First-principles data

With r2SCAN, we obtain for rhombohedral Rb₇N₁₂Se (R-3) a magnetization of 0.13 T and a spin polarization ratio at the Fermi level of 100 %.
With r2SCAN+rVV10, we obtain for monoclinic Cs₂CrSe₂S (C2/c) a magnetization of 0.12 T.
Calculations on monoclinic Ni₂Pd₃ (C2/c) with r2SCAN yield a magnetization of 0.47 T and a spin polarization ratio at the Fermi level of -74 %.
With r2SCAN, we obtain for orthorhombic V₅Ru₆Zn (Immm) a magnetization of 0.15 T and a spin polarization ratio at the Fermi level of 63 %.
With r2SCAN, we obtain for tetragonal Ni₅Cu₄ (I4/mmm) a magnetization of 0.31 T and a spin polarization ratio at the Fermi level of -65 %.
Calculations on orthorhombic Ni₅Zn₂ (Cccm) with r2SCAN yield a magnetization of 0.26 T and a spin polarization ratio at the Fermi level of -62 %.
With r2SCAN+U, we obtain for BaSrVF6 (P-31c) a magnetization of 0.21 T.
With r2SCAN, we obtain for cubic K₂NaGdF₆ (Fm-3m) a magnetization of 0.48 T.
With r2SCAN, we obtain for hexagonal Pu₂H₃Se (P6₃/mmc) a magnetization of 1.42 T and a spin polarization ratio at the Fermi level of 100 %.
Calculations on trigonal PbInMoF₆ (P-31c) with r2SCAN+U yield a magnetization of 0.21 T.
With r2SCAN, we obtain for Co21Ga2B6 (Fm-3m) a magnetization of 1.08 T and a spin polarization ratio at the Fermi level of -59 %.
Calculations on monoclinic CsNiAsF₆ (C2) with r2SCAN+U yield a magnetization of 0.14 T.